First-principles data

Formula; Symmetry; Case; measured; Method; Remark; Result
Cu3O4; C2/m; -; -; r²SCAN+U+rVV10; the magnetic order is undecided; "largest atomic moment 0.38 μB; magnetisation 0.16 T; size of the spin polarisation at Fermi level 100 %; lead of parallel spins over the best other order 0.2 meV per magnetic atom"
ZrMg₃Ca₆Li₂S₁₂; C2, monoclinic; (011) surface; -; r²SCAN+rVV10; -; surface energy 0.69 J/m²
MgZrN2; P3m1; -; -; r2SCAN; -; "shear modulus 74 GPa; Young's modulus 194 GPa"
CaSi₂Se₅; Cmce, orthorhombic; -; -; r2SCAN; -; formation energy -0.95 eV per atom
TeO3; Pnma; -; TeO3 (R-3c): density 5.08 g/cm³ (288 to 298 K); r2SCAN; -; "density 6.22 g/cm³; energy above competing phases 17 meV/atom; cohesive energy 3.62 eV/atom"
NaCu2Mn2V3O12; C2/c; -; -; r2SCAN; -; "density 4.16 g/cm³; energy above competing phases 3 meV/atom; cohesive energy 5.29 eV/atom"
ScLa₃O₆; P2₁/c, monoclinic; -; -; HSE06; -; volume 15.2 Å³ per atom
OsGaO₄; C2/m, monoclinic; -; -; r2SCAN; -; "largest atomic moment 0.84 μB; magnetisation 0.00 T; lead of parallel spins over the best other order -112 meV per magnetic atom"
Hf₁₂BaP₁₅; P6̄2m, hexagonal; -; -; r2SCAN; -; "density 7.55 g/cm³; energy above competing phases 113 meV/atom; cohesive energy 5.89 eV/atom; states at Fermi level 0.40 per eV per atom"
Zr₃Sc₄O₁₂; R3, rhombohedral; -; -; HSE06; -; volume 12.8 Å³ per atom
ReBeON₂H; Pm, monoclinic; -; -; r²SCAN+rVV10; -; "density 8.11 g/cm³; energy above competing phases 21 meV/atom; cohesive energy 5.62 eV/atom"
TlHo₂As₃O₁₂; C2/c, monoclinic; -; -; G₀W₀@r²SCAN; 4f levels left out; computed band gap by G0W0 3.99 eV
In₄SbAs₃; P2₁/m, monoclinic; -; -; r²SCAN+rVV10; -; formation energy -0.24 eV per atom
LaGaTe2; P21/m; neutral Te vacancy; -; r2SCAN; -; change of the net moment by a vacancy 0.00 μB
KIn2VN4; P3121; -; -; r2SCAN; -; bulk modulus 120 GPa
Pt4Ag3Au5; Cm; -; -; r2SCAN; -; formation energy -0.04 eV per atom
Sn₂AgRh₅; I4₁/amd, tetragonal; -; -; PBEsol; -; volume 15.3 Å³ per atom
Sr2BeSbAs; I4122; -; -; r²SCAN+rVV10; -; formation energy -0.96 eV per atom
Os₄WZrSc₂; P4/mmm, tetragonal; (201) surface; -; r2SCAN; -; surface energy 2.86 J/m²
Al₂InBeAsSe₄; P1, triclinic; -; -; r²SCAN+rVV10; -; bulk modulus 48 GPa
WZrBa₂O₆; Fm3̄m, cubic; -; -; r2SCAN; -; volume 14.1 Å³ per atom
Ba2Pt3Ag6Cd8; R-3m; (01-11) surface; -; r2SCAN; -; surface energy 0.77 J/m²
HfOSe; P2₁3, cubic; -; -; r²SCAN+rVV10; -; magnetic moment 0.00 μB per atom
beta-As2Te3; R-3m; (0001) surface; -; r²SCAN+rVV10; -; surface energy 0.18 J/m²
BiAlWO6; P31c; N on O's site; -; r²SCAN, against HSE06's band edges; -; "defect's donor level, below the conduction-band bottom 2.54 eV; dopant acceptor level above the valence-band top 0.68 eV; defect's deepest level, from the nearer band edge 0.68 eV"
Cu₄NiC₄; P3̄m1, trigonal; -; -; r2SCAN; -; "shear modulus 56 GPa; Young's modulus 141 GPa"
Ti₃HBr₅; Cm, monoclinic; -; -; rev-vdW-DF2; -; volume 21.3 Å³ per atom
B13C2; R-3m; -; -; r2SCAN; -; computed band gap 0.00 eV
Ti₄InN₅; C2/m, monoclinic; -; -; r2SCAN; -; volume 11.3 Å³ per atom
Cu3Cd2Zn2Al3Te8Se2; C2; -; -; DD-r²SCANH with spin-orbit coupling; -; computed band gap 1.84 eV
Ni4Ge3Si; P21/m; -; -; r2SCAN; -; bulk modulus 156 GPa
BiAl₄Ti₆; P4/nmm, tetragonal; -; -; r2SCAN; -; formation energy -0.38 eV per atom